First-principles data

| compound | system | functional | remark | result |
|---|---|---|---|---|
| aqueous WO₂(OH)-OWO₂OH + H₃PO₄ reaction (W–O cleavage, WO₃ cluster model) | extra explicit waters: 6, etchant: 1 M, path: new group binds to the metal first | ωB97M-V/SMD//B3LYP-D4 | this method missed its lab check; includes the metal's uptake of water; the metal may hold too few waters; forms with a further bridge, which can be much lower, were left out | E_elec(RC) rel. to isolated reactants -139.9 kJ mol⁻¹; electronic energy of TS1 (W–O bond formation) relative to the isolated reactants -120.2 kJ mol⁻¹; electronic energy of the intermediate (bond intact, new non-water ligand on the metal) relative to separated reactants -146.7 kJ mol⁻¹; electronic energy of the product complex relative to the isolated reactants -137.2 kJ mol⁻¹ |
| aqueous Si(OH)₂F-OSiH₃ + HF reaction (Si–O cleavage, SiO₂ cluster model) | explicit solvation by 2 further H2O, 1 mol dm⁻³ etchant, by an associative mechanism | ωB97M-V/SMD//B3LYP-D4 | this method missed its lab check | E_elec(RC) rel. to isolated reactants -38.8 kJ mol⁻¹; TS1 electronic energy relative to infinitely separated reactants (Si-F bond forming, 2 H transfers) -18.0 kJ mol⁻¹; electronic energy of adduct IM1 with respect to the separated reactants -42.1 kJ mol⁻¹; TS2 electronic energy (H transfer, vs. free reactants) -28.6 kJ mol⁻¹; electronic energy of the second intermediate (adduct) relative to the isolated reactants -33.7 kJ mol⁻¹; ΔEel of the Si–O bond-breaking transition state TS3 vs. separated reactants -28.4 kJ mol⁻¹ |
| the aqueous oxidation of the Si-H bond of SiH2(GeH3)-H (a cluster model of SiGe) by H2O2 with F⁻ | 3 further explicit waters, etchant at 1 mol/L, its parts already together, multistep oxidation | ωB97M-V/SMD//B3LYP-D4 | this method missed its lab check | E_elec(RC) rel. to isolated reactants -18.1 kJ mol⁻¹; TS1 electronic energy relative to infinitely separated reactants (Si-O bond forming, 2 H transfers) 37.6 kJ mol⁻¹; relative electronic energy of the adduct intermediate (separated reactants set to zero) 28.0 kJ mol⁻¹; electronic energy of the second transition state relative to the separated reactants, H-O forms, Si-H breaks, O-O breaks and H transfer 93.4 kJ mol⁻¹; electronic energy of the product complex relative to the isolated reactants -449.7 kJ mol⁻¹ |
| OH⁻ attack on a Si(OSiH₃)F₂-OSiH₃ cluster representing SiO₂ with Si–O bond rupture in aqueous medium | no added explicit water, 1 mol L⁻¹ etchant, associative reaction path | ωB97M-V/SMD//B3LYP-D4 | this method missed its lab check; with so few waters the separated reactants lie too high, so the etchant seems too reactive | E_elec(RC) rel. to isolated reactants -14.2 kJ mol⁻¹; electronic energy of TS1 (Si–O bond formation) relative to the isolated reactants 2.5 kJ mol⁻¹; relative electronic energy of the adduct intermediate (separated reactants set to zero) -163.4 kJ mol⁻¹; electronic energy of TS2 (Si-O bond cleavage and H transfer) relative to the separated reactants -86.5 kJ mol⁻¹; electronic energy of the product complex relative to the isolated reactants -116.1 kJ mol⁻¹ |